Task: estimate the HSE06 hybrid DFT result for PdRb2Se2 in Immm, no. 71.
Answer: calculated band gap 1.8 eV

Q: What does r²SCAN+rVV10 give for dirubidium tetrachlorochromate in P21/c, no. 14?
A: The density is 2.92 g/cm³, the energy above competing phases is 49 meV/atom and the cohesive energy is 3.46 eV/atom.
Measurements on Rb2CrCl4 (phase not stated) find a density of 2.91 g/cm³.

Q: What does r²SCAN+rVV10 give for rhenium oxytrichloride in C2/m, no. 12?
A: The volume is 21 Å³/atom.

Task: estimate the r2SCAN meta-GGA result for PtIrTaMg in Cm, no. 8.
Answer: shear modulus 66 GPa and Young's modulus 173 GPa